Simulation summary

Within HSE06, a near-interface dangling-bond defect on a Si atom bonded to three other Si atoms, in HfO2/SiO2 on (001) silicon (0.4 Å into the Si from interface 1, the upper (001) face of Si against SiO2, total charge +1, reaction: Si-H + H on an anion → bare Si + H2) (remark: one path at one site in one model; the reactants have a lower arrangement; this method missed its lab check) is found to have a forward barrier of 1.17 eV.